DFT results

LDA run on Mn4Rh3AuSb4 in P-43m (remark: doubtful: it includes the strain energy of another functional's geometry) finished: energy of mixing from MnRhSb and MnAuSb in the F-43m structure = -22.37 meV/atom